DFT results

AuInO2 (P4mm) by PBE+D3(BJ) -> cell volume per atom 15 Å3/atom